Task: estimate the DFT-LDA result for PdSe2 [Fd-3m, cubic] (remark: doubtful: it includes the strain energy of another functional's geometry).
Answer: energy relative to the Pnnm structure 35.92 meV/atom